Formula  Case  Theory  Remark  Result
HfCp2Cl2 adsorbed on bare Cu(111)  coverage 1.14 per nm², intact  rev-vdW-DF2  -  shortest bond from adsorbate Cl to surface Cu 2.56 Å
HfCp2Cl2 adsorbed on bare Cu2O(111)  coverage 0.81 per nm², intact  r²SCAN+rVV10  partly dissociated, with a bond stretched by over 18%  shortest bond from adsorbate Cl to surface Cu 2.14 Å; shortest bond from adsorbate Hf to surface O 2.06 Å; largest change in Hf-Cl bond length on adsorption 0.442 Å; largest change in Hf-C bond length on adsorption 0.104 Å; largest change in C-C bond length on adsorption -0.015 Å